{"compound": "rutile WO2", "space_group": "No. 136", "method": "DFT-HSE06", "density of states within about 0.4 eV of the Fermi level [states/eV per atom]": 0.181}
{"compound": "Sc2HfAu", "space_group": "No. 123", "method": "MACE-MPA-0 (machine-learned potential)", "shear modulus (Hill average) [GPa]": 35.15, "Young's modulus (Hill average) [GPa]": 92.25, "elastic constant C11 [GPa]": 134.9, "elastic constant C12 [GPa]": 47.47, "elastic constant C13 [GPa]": 69.33, "elastic constant C33 [GPa]": 97.76}